{"compound": "ScNbNi2Sn2", "space_group": "I-42d", "system": "(114) surface, no spin", "method": "r²SCAN", "remark": "may be polar", "surface energy [J/m2]": 2.10}
{"compound": "Zr3TiFe8", "space_group": "R3m", "method": "r²SCAN", "shear modulus [GPa]": 85, "Young's modulus [GPa]": 212}
{"compound": "La2Bi4O9", "space_group": "C2", "method": "r2SCAN+rVV10", "bulk modulus K [GPa]": 87}
{"compound": "LiGdS2(10-14) surface", "space_group": "R-3m", "method": "r²SCAN", "surface energy [J/m2]": 0.50}